| formula | system | theory | remark | Arrhenius activation energy referenced to the adsorbed state at 250 °C [eV] | log10(k/s⁻¹) from the adsorbed state at 250 °C | log10 of the reactive uptake coefficient at 250 °C |
|---|---|---|---|---|---|---|
| amorphous SiO2 with 4.1 OH per nm² | reaction O-[C5H13O2Si]* + Hf(MeCp)2Me(OMe) → O-Hf(MeCp)2(OMe)* + [C5H13O2Si]Me (Hf(MeCp)2Me(OMe) = methoxo(methyl)bis(methylcyclopentadienyl)hafnium) at a full inhibitor layer of trimethoxy(propyl)silane (bound by Si(nPr)(OMe)3 + H* → SiC5H13O2* + CH4O; 2.8 per nm²), 1.45 nm² cell, gas at 10 Pa | transition-state theory on optB88-vdW//r2SCAN+rVV10 | not checked against measurements; from a constrained structure, not a true saddle; one patch of a glass that a learned potential made; the slab has a lower form; with estimated vibrations | 3.88 | -26.2 | -36.5 |